Calculated properties

With r²SCAN+rVV10 with HSE06 band edges, we obtain for monoclinic As2Te3 (100) on top of tetragonal ThOSe (001) a valence band offset Ev(As2Te3) − Ev(ThOSe) of 0.953 eV and a conduction band offset Ec(As2Te3) − Ec(ThOSe) of 0.307 eV.
Calculations on cubic PbSe (111)/hexagonal BN (0001) with r²SCAN+rVV10 yield an interface separation energy of 0.216 J/m2, a shortest nearest-neighbor distance across the interface of 3.37 Å and an interfacial dipole shift of 0.278 eV.
Calculations on CuAu-I-type MnPt (110)/orthorhombic YCuS2 (100), fit 3 with r²SCAN+rVV10 (remark: this method failed a lab check: work of separation) yield an interface separation energy of 1.40 J/m2.
With r²SCAN+rVV10 with HSE06 band edges, we obtain for hexagonal NiSb (0001) on a tetragonal ScVO4 (101) substrate (remark: this method failed a lab check: a barrier's change between two metals on one substrate) a Schottky barrier Φn of 0.338 eV and a Schottky barrier Φp of 3.80 eV.